DFT results

formula; space group; functional; result
HfMoSi; P-62m; r²SCAN; bulk modulus 191 GPa
calcium cobalt iron oxide Ca3Co3Fe2O12; Pm; r2SCAN+U; net moment 0.35 μB per atom
bismuth rhodium telluride BiRhTe; Pca21; GGA-PBE; volume 24.0 Å³ per atom
vanadium technetium fluoride VTcF6; R-3; r2SCAN+U; net moment 0.00 μB per atom